Calculated properties

Crystal & Space group & Case & Method & Remark & Result \\
\hline
Pb$_{8}$AuAg & C222, orthorhombic & - & SevenNet-l3i5 (machine-learned potential) & doubtful: the cell and its end members may not have kept one structure & energy of mixing from AuPb4 and AgPb4 in the Ccce structure -2.040 meV/atom \\
Mo$_{2}$WTa & P2/m, monoclinic & Zr$_\text{Ta}$ center, x_Zr = 12.5% & GGA-PBE & - & density of states within about 0.4 eV of the Fermi level 0.483 states/eV per atom \\
SnSi$_{7}$ & P$\bar{4}$3m, cubic & Si$_\text{Sn}^{0}$ center, supercell of 32 atoms, under silicon-rich conditions & GGA-PBE & - & formation energy 0.03 eV \\
Ta2NbN3 & Pmm2 & neutral N vacancy (site 2 of 4), 24-atom cell & GGA-PBEsol & - & density of states within about 0.4 eV of the Fermi level 0.231 states/eV per atom \\
Ni$_{2}$MgP & Pnma, orthorhombic & (100) slab, thickness t = 9.6 Å & GGA-PBE & - & density of states within about 0.2 eV of the Fermi level 0.409 states/eV per atom \\
In$_{2}$SeS & P$\bar{3}$m1, trigonal & free-standing 2D crystal, 1 monolayer & r2SCAN+D4 & - & formation energy -0.66 eV per atom \\
rutile RhO$_{2}$ & - & - & GGA-PBE & - & density of states within about 0.4 eV of the Fermi level 0.597 states/eV per atom \\
delafossite InCuO$_{2}$ & - & (10$\bar{1}$0) slab, thickness t = 3.9 Å & GGA-PBE & - & mean distance to the nearest neighbour 1.869 Å; distance between the film's outermost nuclei 3.121 Å; shortest distance between two atoms 1.728 Å \\